At the PBE+D3 level, the Pb_In defect (site 2 of 6) in trigonal In6 S1 Se2 Te3 (P3m1, #156) (sublattice concentration 1/24) (remark: doubtful: the moment doesn't fit the electron count, so bands are partly filled on this k-mesh) shows a net spin moment of the cell of 0.556 μB and a largest spin moment on one atom of 0.112 μB. According to DFT (PBE), the neutral V_Cl defect (5-fold site) in cubic Cl8 Mn1 Na6 (Fm-3m, #225) (periodic cell with 30 atoms) has a net spin moment of the cell of 9 μB and a largest spin moment on one atom of 4.588 μB. At the r2SCAN+D3(BJ) level, Si substituting for Ga (site 2 of 2) in GaSe (P-6m2) (1 in 16) (remark: doubtful: the moment doesn't fit the electron count, so bands are partly filled on this k-mesh) shows a net spin moment of the cell of 0.772 μB and a largest spin moment on one atom of 0.063 μB. At the DFT-LDA level, the neutral H_i defect in orthorhombic B1 N1 (Cmc2_1, #36) (biaxial ε∥ = +1.6% on (11-20), 32 atoms/cell) shows a net spin moment of the cell of 1 μB and a largest spin moment on one atom of 0.294 μB. According to vdW-DF-C09, the Sb_Se defect (site 2 of 3) in trigonal Mo2 S5 Se3 W2 (P3m1, #156) (16.7% Sb doping) (remark: doubtful) has a net spin moment of the cell of 0.077 μB and a largest spin moment on one atom of 0.045 μB. According to DFT (PBE), the Cd_In defect in hexagonal Al1 Ga1 In2 O6 (P-6m2, #187) (sublattice concentration 1/6) has a net spin moment of the cell of 1 μB and a largest spin moment on one atom of 0.113 μB. At the WC level, the neutral Ge_Zn defect in rhombohedral Ge1 N2 Zn1 (R3m, #160) (periodic cell with 28 atoms) shows a net spin moment of the cell of 0.000 μB and a largest spin moment on one atom of 0.000 μB. According to DFT (PBEsol), the S_N defect (3-fold site) in trigonal Mg1 N2 Si1 (P3m1, #156) (sublattice concentration 1/18) (remark: doubtful) has a net spin moment of the cell of 0.334 μB and a largest spin moment on one atom of 0.011 μB.